First-principles data

CH₃CNHCH₃ adsorbate on the Ni/Si-terminated NiSi(111) facet by rev-vdW-DF2 → minimum adsorbate–surface C–Si distance 1.95 Å, minimum adsorbate–surface N–Si distance 1.99 Å, intramolecular C–C bond length of the adsorbed species 1.52 Å, longest intra-adsorbate C-N bond length 1.53 Å
CHC(CH)N adsorbed on Si-terminated CoSi2(111) by rev-vdW-DF2 → minimum adsorbate–surface C–Si distance 1.85 Å, minimum adsorbate–surface C–Co distance 2.15 Å, minimum adsorbate–surface N–Si distance 1.77 Å, minimum adsorbate–surface N–Co distance 1.99 Å, internal C-H bond length of the adsorbate 1.09 Å, length of the longest C-C bond within the adsorbed species 1.50 Å
cyclo[CH2CH2CH2CH2CH2CH] adsorbed on Si-terminated C49-TiSi2(021) (axes a < c < b) by rev-vdW-DF2 → minimum adsorbate–surface C–Si distance 1.96 Å, minimum adsorbate–surface H–Ti distance 2.10 Å, length of the longest C-C bond within the adsorbed species 1.54 Å